1. interstitial oxygen near the 4H-SiC(11-20)/SiO<sub>2</sub> interface, d = 0.6 Å from interface 1 into a-SiO<sub>2</sub>, bonding: 2 Si (q = +2), 2 Si (q = -2): HSE06 (remark: one site in one model; its rebonding leaves an atom further out short of a bond; its depth differs with its charge) net spin moment of the cell at charge -2 0.00 Bohr magnetons, minimum bond length at the O atom (O–Si bond), charge state -2 1.587 angstrom, partial charge of the oxygen atom from intrinsic atomic orbitals, charge state -2 -0.93 e